{"compound": "In-Ga-Zn oxide (amorphous, 1:3:2 metal atomic ratio)", "system": "In atom (with a share of the trapped electrons; neighbours O at 2.15, 2.22, 2.23 and 2.36 Å; nearest metal Zn at 2.52 Å; 2.73 Å from the defect) at an O vacancy holding one H (charge -1; as H on metal; the missing O was bonded to 1 In, 1 Ga and 2 Zn; nearest metals Ga at 1.5 Å, Zn at 1.9 Å, Zn at 2.6 Å, In at 2.7 Å and Ga at 3.6 Å)", "method": "DFT (r2SCAN)", "remark": "not checked against measurements; a learned potential made the glass; it may ionize in a larger cell; metals trap two of the electrons, and in HSE06 such forms are almost never as stable as charge +1; without the cell's charged background, about 0.2 eV higher per unit of positive charge; with the core hole its sign may differ", "initial-state chemical shift of the In 1s binding energy from its mean in the defect-free film [eV]": -0.25, "initial-state In 1s core-level binding energy shift relative to the same atom in the defect-free structure [eV]": -0.43}
{"compound": "polar orthorhombic (Pca21) Hf0.5Zr0.5O2 with Sr on 3.12% of the cation sites and compensating vacancies on 1.56% of the O sites", "system": "(111) film at -1% biaxial strain, one quasi-random Zr16Hf15SrO63 cell", "method": "DFT (PBEsol)", "remark": "not checked against measurements", "mean static relative permittivity at constant strain": 23.8, "low-frequency dielectric constant along the growth direction at constant strain": 24.9, "ε_∞ (mean)": 5.27, "static dielectric constant along the long a axis at fixed strain": 20.9, "static relative permittivity ε_r along the b axis at constant strain": 25.3, "ε_33^S (static, polar axis c)": 25.2}
{"compound": "wurtzite Al₀.₇₅Sc₀.₂₅N with 16.7% Ga on the cation sublattice", "system": "ε = +2% (biaxial), (0001) film, Al₂₈Sc₁₂Ga₈N₄₈ SQS supercell, collective wurtzite-to-wurtzite inversion via the layered-hexagonal geometry", "method": "HSE06 on r2SCAN+rVV10 geometries", "computed band gap (at the transition state) [eV]": 3.02}
{"compound": "3-layer stack of InSe in AbbA BccB CbbC stacking", "system": "stacking order: bottom → top, anions: uppercase", "method": "optB86b-vdW", "remark": "not checked against measurements", "interlayer spacing between layers 1 and 2 from the bottom (nearest atomic planes) [angstrom]": 3.012, "interlayer spacing between layers 2 and 3 from the bottom (nearest atomic planes) [angstrom]": 3.075}